Computed values

Formula  Symmetry  System  Functional  Remark  Work function Φ [eV]
TiPd3Zn2  P4/mmm  (101) surface, 11.0 Å film  r2SCAN+D3(BJ)-ATM  -  4.23
tetragonal Bi2NiZr4  I4/mcm, no. 140  (1 0 1) face, t_film = 11.5 Å  HSE  -  3.47
tetragonal CuIr4  I4/m, no. 87  (1 0 1) face, t_film = 6.4 Å  r2SCAN+SOC  -  4.90
CoSeS  P213  (001) surface, 11.1 Å film  r²SCAN  -  4.78
Fe3Pt4Ni2  C2/m  (100) surface, 11.8 Å film  r2SCAN+rVV10  -  4.64
HfV2WN2  P4mm  (110) surface, 6.5 Å film  MS1  -  3.72
MoAl  Fd-3m  (110) surface, 4.4 Å film  r2SCAN+D3(BJ)-ATM  -  4.55
tetragonal AuIrSr4  P4/mmm, no. 123  (1 0 1) face, t_film = 12.7 Å  r²SCAN  -  2.61
tetragonal Nb5S2  I4/mmm, no. 139  (1 1 0) face, t_film = 11.8 Å  r²SCAN  -  4.12
PtPd3  I4/mmm  (100) surface, 3.9 Å film  r²SCAN  -  5.12
orthorhombic Hf2ScCaN4  Imma, no. 74  (1 1 0) face, t_film = 11.4 Å  DFT-LDA  -  2.24
trigonal Al3CuY2  P3m1, no. 156  (11-20) face, t_film = 8.9 Å  BEEF-vdW  -  4.05
Y3Pt2AuZn3  P-62m  (10-10) surface, 18.9 Å film  r²SCAN  -  3.27
NbRu3Ge2  P4/mmm  (110) surface, 6.3 Å film  HSE  -  4.56
tetragonal Pt5Ir4  I4/mmm, no. 139  (1 0 0) face, t_film = 8.2 Å  GGA-PBEsol  -  5.26
monoclinic FeCaO2Cl  C2/m, no. 12  (1 0 0) face, t_film = 14.1 Å  GGA-PBEsol  not the ground state  4.91
rhombohedral Bi2AuSb  R-3m, no. 166  (10-10) face, t_film = 3.7 Å  HISS  -  4.51
monoclinic AlNiPt2Co2  C2/m, no. 12  (0 1 0) face, t_film = 7.4 Å  MS-B86bl  -  4.75
tetragonal InPd2Th2  P4/mbm, no. 127  (1 0 0) face, t_film = 7.8 Å  r2SCAN+D3(BJ)-ATM+SOC  -  3.25
monoclinic Mg5Ga2 (pentamagnesium digallide)  C2/c, no. 15  (0 0 1) face, t_film = 9.1 Å  r²SCAN  -  3.76
RuRh2Pt  I4/mmm  (100) surface, 7.6 Å film  HISS+SOC  -  5.29
Cr2Co  I4/mmm  (110) surface, 8.5 Å film  GGA-PBEsol  -  4.68
WMo  Cmme  (010) surface, 8.9 Å film  optB88-vdW  -  4.53
monoclinic CoCeC2  Cc, no. 9  (0 1 0) face, t_film = 13.0 Å  HISS  doubtful: this k-mesh is coarse for a metal  2.85